First-principles data

the aqueous cleavage of the Si-Si bond of Si(OH)2F-SiH3 (a cluster model of silicon) by HF2⁻, 3 further explicit waters, etchant at 1 mol/L, associative path by B3LYP-D4/C-PCM (remark: this method missed its lab check) -> rise in G at 25 °C evaluated between the same two points as the ωB97M-V barrier 87.5 kJ/mol
a-InGaZnO$_4$ model prepared by cooling at 270 K/ps, O atom (bonded to 2 In and 2 Zn; to 1 In and 2 Zn without the defect; 1.82 Å from the defect) at an O vacancy holding two H (charge +2; as one H on metal and a hydroxyl; the missing O was bonded to 1 In, 1 Ga and 2 Zn; nearest metals Ga at 1.8 Å, Zn at 2.1 Å, In at 2.3 Å, Zn at 2.5 Å and Zn at 3.3 Å) by r²SCAN (remark: not checked against measurements; a learned potential made the glass; without the cell's charged background, about 0.2 eV higher per unit of positive charge; with the core hole its sign may differ) -> initial-state oxygen 1s core-electron binding energy minus its mean value in the film without defects 0.38 eV, ΔE$_B$(O 1s, initial state) with respect to the same site in the defect-free cell 0.83 eV
pristine Pt(111), full inhibitor layer of pyridine (bound by pyridine → C5H4N* + ½ H2), lateral cell area 1.67 nm², 4.2 molecules per square nanometre by rev-vdW-DF2//r2SCAN+rVV10 (remark: r2SCAN+rVV10 missed its lab check on layers' densities and losses) -> mean reaction energy, ΔE$_{rxn}$, per molecule -1.06 eV, reaction energy of putting back the most weakly held molecule -0.74 eV
aqueous conversion of [Ni(OH)3(H2O)3]⁻ (distorted octahedral, triplet) to [Ni(OH)3(H2O)2]⁻ (square pyramidal, triplet), H₂O(l) used to balance the equation by LC-ωPBE-D3(BJ)/SMD//B3LYP-D4 with no outer waters (remark: not checked against measurements) -> Gibbs energy change under standard-state conditions at 25 °C -10.1 kJ/mol